Simulation summary

r2SCAN+rVV10 run on monoclinic In2Se2S (C2/m, no. 12) finished: pressure derivative of the highest mode frequency = -6.1 cm-1/GPa, γi of the highest-frequency mode = -0.36, minimum mode Grüneisen parameter for frequencies at or above 50 cm-1 = -1.0, elastic bulk modulus = 19 GPa
r2SCAN+U run on beta-NiB4O7 finished: pressure derivative of the highest mode frequency = 3.8 cm-1/GPa, γi of the highest-frequency mode = 0.74, minimum mode Grüneisen parameter for frequencies at or above 50 cm-1 = -0.9, elastic bulk modulus = 233 GPa
DFT (r2SCAN) run on wurtzite-derived Mg2PN3 finished: pressure derivative of the highest mode frequency = 5.1 cm-1/GPa, γi of the highest-frequency mode = 0.81, minimum mode Grüneisen parameter for frequencies at or above 50 cm-1 = 0.35, elastic bulk modulus = 159 GPa
r2SCAN+rVV10 run on Sr2Ca2As2O (I4/mmm) finished: pressure derivative of the highest mode frequency = 13.7 cm-1/GPa, γi of the highest-frequency mode = 2.07, minimum mode Grüneisen parameter for frequencies at or above 50 cm-1 = 0.18, elastic bulk modulus = 59 GPa
DFT (r2SCAN) run on TiTaC2 (P4/mmm) finished: pressure derivative of the highest mode frequency = 3.2 cm-1/GPa, γi of the highest-frequency mode = 1.56, minimum mode Grüneisen parameter for frequencies at or above 50 cm-1 = 1.44, elastic bulk modulus = 304 GPa
DFT (r2SCAN) run on TiP-type ZrAs finished: pressure derivative of the highest mode frequency = 3.2 cm-1/GPa, γi of the highest-frequency mode = 1.55, minimum mode Grüneisen parameter for frequencies at or above 50 cm-1 = 1.4, elastic bulk modulus = 126 GPa
DFT (r2SCAN) run on orthorhombic Sc2YN3 (Immm, no. 71) finished: pressure derivative of the highest mode frequency = 3.4 cm-1/GPa, γi of the highest-frequency mode = 1.20, minimum mode Grüneisen parameter for frequencies at or above 50 cm-1 = 0.71, elastic bulk modulus = 194 GPa
r2SCAN+rVV10 run on SnP2O6F2 (P-3) finished: pressure derivative of the highest mode frequency = 3.2 cm-1/GPa, γi of the highest-frequency mode = 0.08, minimum mode Grüneisen parameter for frequencies at or above 50 cm-1 = 0.03, elastic bulk modulus = 27 GPa